{"formula": "AgGaAl2C", "sg": "R-3m", "case": "(01-15) surface", "xc": "r²SCAN", "work function [eV]": 4.0}
{"formula": "NbFeSn(100)", "sg": "Pnma", "xc": "r²SCAN", "work function [eV]": 3.7}
{"formula": "LaScGe", "sg": "P4/nmm", "case": "(001) surface", "xc": "r²SCAN", "work function [eV]": 2.5}
{"formula": "ZrRe2(10-11)", "sg": "R-3m", "xc": "r²SCAN", "work function [eV]": 3.6}
{"formula": "CoNi7Si8(1-10)", "sg": "P-1", "case": "spin-restricted", "xc": "r²SCAN", "work function [eV]": 4.5}
{"formula": "Nb5WOs2(01-15)", "sg": "R-3m", "xc": "r²SCAN", "work function [eV]": 4.1}
{"formula": "Ti9N10(010)", "sg": "Cmmm", "xc": "r²SCAN", "work function [eV]": 2.6}
{"formula": "Mg3In4(21-30)", "sg": "R-3", "xc": "r2SCAN+rVV10", "work function [eV]": 3.8}